Computed values

Crystal  Theory  Remark  Activation energy from the adsorbed reactant [eV]
the reaction BBB* → B2* + B* on Si-terminated C54-TiSi2(111)  RPBE//rev-vdW-DF2  the surface itself rearranges; only an estimate, as no saddle converged  0.58